crystal, symmetry, system, functional, remark, theoretical band gap Eg [eV], measured
ordered Hf0.5Zr0.5TiP, I4mm, -, optB88-vdW, -, 0.00, -
Sn3Ti2S7Se3, P3m1, -1.5% strain applied along the [11-20] axis, revPBE0, "doubtful: the cells may differ in a second way, such as a distortion that only some of them made, so their differences needn't come from the stated change", 1.46, -
CrCaO4, I41/amd, P = 2.5 GPa, B3LYP, -, 3.88, -
BiYK2S4, P2/m, "+2.25% strain along [100], no Poisson relaxation", hybrid DFT (HSE06), -, 2.84, -
NiCN2, Cmcm, -, DFT-LDA, -, 0.00, -
Rh2Ru, P-3m1, -, hybrid DFT (HSE06), -, 0.00, -
CoZrGe2, P4/nmm, -, hybrid DFT (HSE06), -, 0.00, -
AlPdTa, I4mm, -, r2SCAN+D3(BJ), -, 0.00, -
ordered K0.5Na0.5NbO3, R3m, -, hybrid DFT (HSE06), -, 3.71, -
Sc2HgSeTe3, P1, -, vdW-DF-cx, -, 1.13, -
β′-MoO3, P21/c, -, DFT (r2SCAN), -, 1.95, MoO3 (Pnma): band gap = 2.9 eV
In3Na, I4/mmm, -, hybrid DFT (HSE06), -, 0.00, -
AuCaAs, P63mc, -, r2SCAN-L, -, 0.00, -
Ni2Fe3MnGe2, Fmmm, -, DFT (r2SCAN), -, 0.00, -
Al2NiRh, Cm, -, HSEsol, -, 0.00, -
Ni2PdW, I-4m2, -, hybrid DFT (HSE06), -, 0.00, -